{"compound": "hydroxylated (0001) slab of wurtzite ZnO (bridging OH: 5.6 nm⁻²)", "system": "surface Zn atom (bonded to 3 O, and to N of the adsorbate; 1.2 Å below the adsorbate-free surface's top heavy atom; one of 2 alike) beside the adsorbed product of the step O-H* + Hf(NMe2)4 → O-Hf(NMe2)3* + HNMe2, coverage 0.92 per nm²", "method": "r²SCAN on r²SCAN+rVV10 geometries", "remark": "the slab has an unscreened polarization field; the product may have lower forms", "Bader charge on Zn in the ground state [e]": 1.23, "Bader charge on Zn in the core-hole state, including the charge of the hole [e]": 1.80, "range (max − min) of Zn 2p3/2 shifts over like atoms in the initial-state approximation [eV]": 0.15}
{"compound": "bixbyite In2O3", "space_group": "#206", "system": "complex of Mg on the In site and Zn on the In site, charge 0, on the In site with 6 O at 2.13 to 2.23 Å, atom: Zn with 5 O at 1.99 to 2.20 Å, part of the defect", "method": "r2SCAN", "ground-state Bader charge of Zn [e]": 1.33}